First-principles data

compound & space group & method & result \\
\hline
Hf2PtP2 & P63/mmc & DFT-r2SCAN & L* (CIELAB colour) 76; a* coordinate in CIELAB color space 1; b* coordinate in CIELAB colour space 1; CIELAB chroma C* 1 \\
La4Au3Ga & Pmm2 & DFT-r2SCAN & ρλ along the worst axis 41.3 ×10⁻¹⁶ Ω m² \\